Calculated properties

Task: estimate the r²SCAN result for ZnNiDy (P-62m).
Answer: reflectance at 450 nm 56 %, reflectance at 550 nm 53 %, reflectance at 633 nm 57 % and reflectance at 650 nm 57 %

Q: What does r²SCAN give for Mg3Na2Cl8 (R-3m)?
A: The NN Mg–Cl separation is 2.51 angstrom and the NN Na–Cl separation is 2.79 angstrom.

Task: estimate the r²SCAN+U result for Ce3KBr8 (C2/m).
Answer: enthalpy of formation -2.08 eV/atom

Task: estimate the r²SCAN result for LaCuGa11 (C2/m).
Answer: plasma energy 5.82 eV, rms band velocity at the Fermi level 7.82 ×10⁵ m/s, ρ_0 × λ 12.2 ×10⁻¹⁶ Ω m², minimum plasma energy ħω_p 5.20 eV, ω_p,max 6.16 eV and figure of merit ρλ along the optimal transport axis 11.2 ×10⁻¹⁶ Ω m²

Task: estimate the r²SCAN result for InCuNiZr (F-43m).
Answer: number of electrons in occupied 5s states per In atom 1.2, occupied In 5s band centre relative to E_F -6.66 eV, number of electrons in occupied 5p states per In atom 2.7 and occupied In 5p band centre relative to E_F -3.06 eV

Q: What does r²SCAN+rVV10 give for SrTlLiCl4 (P2_1/m)?
A: The mean Li Bader volume is 3.3 Å³, the mean Tl Bader volume is 31.9 Å³, the mean Sr Bader volume is 18.7 Å³ and the mean Cl Bader volume is 32.7 Å³.

Task: estimate the r²SCAN+rVV10 result for HfTe4Br6 (P-1).
Answer: NN Hf–Br separation 2.59 angstrom and distance between nearest tellurium atoms 2.71 angstrom

Q: What does r²SCAN give for Ca3Ni8Pt (R-3m)?
A: The mean Ca Bader volume is 12.3 Å³, the mean Ni Bader volume is 14.4 Å³ and the mean Pt Bader volume is 23.3 Å³.